Calculated properties

formula, system, theory, remark, result
monoclinic P21/c Hf0.5Zr0.5O2, "coherent with the (101) plane of the polar phase at -2% biaxial strain, in its own most stable orientation, one SQS supercell (Hf16Zr16O64)", GGA-PBEsol, not checked against measurements; the monoclinic phase is strongly distorted, computed bandgap 4.3 eV
Pca2₁ ZrO2 with Gd on 12.5% and Ta on 12.5% of the cation sites, "mechanically free, single SQS configuration Zr24Gd4Ta4O64, uniform polarization flip, spacer layers turn polar and polar layers turn into spacers", r2SCAN+rVV10, -, mean anion displacement relative to the cations 0.567 Å; effective charge of an anion over its travel -1.97 e
2H-tungsten diselenide, Mg-on-W substitution (Mg_W), r2SCAN+rVV10, -, "net atomic charge of Mg from Bader analysis, defect charge state 0 1.67 e; net atomic charge of Mg from Bader analysis, defect charge state -1 1.67 e; net atomic charge of Mg from Bader analysis, defect charge state -2 1.67 e"
bare wurtzite ZnO(10-10), "Cl atom (bonded to 3 Zn of the surface) of the adsorbed product of the step MoO2Cl* → MoO2* + Cl* (earlier: MoO2Cl2 dissociates at its bond to Cl), coverage 0.75 per nm²", PBEsol ΔSCF on r2SCAN+rVV10 geometries, "its lab check passed, but had no case like this; the product may have lower forms", "EB(Cl 2p3/2) (adsorbate-free surface E_vac = 0, calibrated to one experimental line) 204.44 eV"
the gas-phase ion-pair formation e⁻ + SiH2Br2 → SiH2Br⁺ + Br⁻ + e⁻, -, CCSD(T)//ωB97X-D3(BJ), not checked against measurements, thermodynamic threshold (T = 0 K) 8.41 eV
SiMe4 adsorbed on bare Ti(0001), "undissociated, 0.84 molecules/nm²", r2SCAN+rVV10, the slab's magnetism is unchecked; the slab's magnetism is probably much exaggerated; some Bader basins are ill defined, net Bader charge of the adsorbate -0.13 e
silicon, "Sb–C defect pair (Sb_Si–C_i), charge +2, spin 1/2, about Cs symmetry, nucleus: Si with 1 C at 1.85 Å and 3 Si at 2.34 to 2.43 Å, 1.85 Å from the atom with the most spin", r2SCAN on HSE06 geometries, -, Voronoi spin population of the atom 0.013 electrons
amorphous SiO2 with 4.1 OH per nm², "reaction O-[C5H13O2Si]* + Ru(EtCp)2 → O-Ru(EtCp)* + [C5H13O2Si]EtCp (Ru(EtCp)2 = bis(ethylcyclopentadienyl)ruthenium) at a full inhibitor layer of trimethoxy(propyl)silane (bound by Si(nPr)(OMe)3 + H* → SiC5H13O2* + CH4O; 2.8 per nm²), 1.45 nm² cell", HSE06-D3(BJ)//r2SCAN+rVV10, "not checked against measurements; from a constrained structure, not a true saddle; one patch of a glass that a learned potential made; the slab has a lower form", energy of the transition state with respect to the separated reactants 5.39 eV; ΔE‡ (from the adsorbed state) 6.04 eV